First-principles data

Calculations on monoclinic Br3NTbY (C2/m) with r2SCAN+rVV10 yield an electron effective mass parallel to the layers of 1.3 m₀, a DOS effective mass md* of the conduction band of 1.5 m₀, a conduction band effective density of states Nc at room temperature of 4.4e+19 cm⁻³, a ΔE to next CB of 1.31 eV, a hole mass of 2.7 m₀ and an in-plane hole effective mass m*h,∥ of 1.8 m₀. Calculations on tetragonal BaPt3Si (P4mm) with r2SCAN meta-GGA yield an interband part of Im ε(ω) at a photon energy of 3 eV of 13 and an interband part of Im ε(ω) at a photon energy of 5 eV of 5.1. With r2SCAN meta-GGA, we obtain for rhombohedral YbCmO4 (R-3m) a bare plasma frequency ωpl of 1.85 eV, a root mean square (RMS) electron velocity on the Fermi surface of 1.54 ×10⁵ m/s, a ρλ of 24.0 ×10⁻¹⁶ Ω m², a minimum plasma frequency of 1.37 eV, a maximum Drude plasma frequency of 2.05 eV and a ρλ along the most favorable axis of 19.8 ×10⁻¹⁶ Ω m². With r2SCAN meta-GGA, we obtain for trigonal O8Rb3ScTa2 (P-3m1) a volume of 17.7 Å3/atom. Calculations on trigonal Bi4InSe7 (P-3m1) with r2SCAN+rVV10 yield a ρλ along the worst axis of 175 ×10⁻¹⁶ Ω m². Calculations on cubic CsMg4Mn6O15 (Im-3m) with r2SCAN+U yield a volume of 11.1 Å3/atom. With HSE06 hybrid DFT, we obtain for NaLiFe2Cl8 (I-4m2) a largest sphere-integrated Fe moment magnitude of 3.94 Bohr magnetons and a largest sphere-integrated Cl moment magnitude of 0.14 Bohr magnetons. Calculations on tetragonal Mg5Se4Te (I-4m2) with r2SCAN+rVV10 yield an electron band mass of 0.24 m₀. With r2SCAN + spin-orbit coupling, we obtain for orthorhombic Cs2S4W (Pnma) a spin splitting of the valence band of 0.00 meV, an α (VB spin splitting) of 0.00 eV Å, a spin splitting of the conduction band of 0.00 meV and a spin-splitting strength α in the conduction band of 0.00 eV Å. Calculations on triclinic C2H8CdN4O8Re2S2 (P-1) with r2SCAN+rVV10 yield an energy above the convex hull of 100 meV per atom, a cohesion energy of 4.56 eV per atom, a D_calc of 3.87 g/cc and a heat of formation with spin-orbit effects included of -0.869 eV per atom. With r2SCAN meta-GGA, we obtain for trigonal Fe5Hf3Mn3Ta (P3m1) a DOS(EF) of 0.50 per eV per atom. With HSE06 hybrid DFT, we obtain for trigonal Br6CsKTh (P-31c) a computed minimum direct energy gap of 5.76 eV, a computed band gap with SOC of 5.64 eV and a computed direct band gap with SOC of 5.64 eV. With HSE06 hybrid DFT, we obtain for tetragonal CoCu2GeSe4 (I-42m) a computed minimum direct energy gap of 1.33 eV. Calculations on tetragonal InLa2Zn2 (P4/mbm) with r2SCAN meta-GGA yield an elastic modulus c11 of 79.9 GPa, an elastic modulus c12 of 28.5 GPa, an elastic modulus c13 of 41.2 GPa, an elastic modulus c33 of 98.4 GPa, an elastic modulus c44 of 34.9 GPa and an elastic modulus c66 of 14.8 GPa. With r2SCAN meta-GGA, we obtain for Ta6Ni16Si7 (Fm-3m) a shortest Ni–Si bond length of 2.25 Å and a shortest Ta–Ni bond length of 2.67 Å. Calculations on monoclinic K3S6TmY2 (C2/m) with r2SCAN+rVV10 yield a DOS effective mass md* of the conduction band of 1.4 m₀, a conduction band effective density of states Nc at room temperature of 4.2e+19 cm⁻³, a ΔE to next CB of 0.47 eV, a hole mass of 0.89 m₀, a density of states effective mass of holes of 1.7 m₀ and an effective DOS Nv (T = 300 K) of 5.5e+19 cm⁻³.